## electron-induced heterolytic cleavage RuO$_2$I$_2$ → RuOI$_2$⁺ + O⁻ in the gas phase
r2SCAN-D4//ωB97X-D3(BJ) results
remark: not checked against measurements
minimum energy thermochemically required for the reaction at 0 K: 11.58 eV

## gas-phase ion-pair process e⁻ + ZrCl(OH) → ZrCl⁺ + OH⁻ + e⁻
CCSD(T)//ωB97X-D3(BJ) results
remark: not checked against measurements; a ground state's spin is unsure
minimum energy thermochemically required for the reaction at 0 K: 10.54 eV